* O-vacancy defect near the Hf0.5Zr0.5O2(100) (orthorhombic)/SiO2 (amorphous) interface, distance from interface 1 into o-Hf0.5Zr0.5O2: 5.9 Å, site bonded to 1 hafnium and 2 zirconium atoms: HISS (remark: one site in one model; shallow levels aren't counted) stable charge with the Fermi level at the VBM of orthorhombic Hf0.5Zr0.5O2 2 e, stable charge with the Fermi level at the CBM of orthorhombic Hf0.5Zr0.5O2 -2 e